{"compound": "Rb3Te2Se", "space_group": "P3", "method": "r²SCAN", "hole mass (harmonic mean over directions) [m_e]": 1.485}
{"compound": "Ti2NiAl", "space_group": "P4/mmm", "system": "neutral Ni vacancy (VNi), 32-atom cell", "method": "BLYP", "density of states within about 0.4 eV of the Fermi level [states/eV per atom]": 1.112}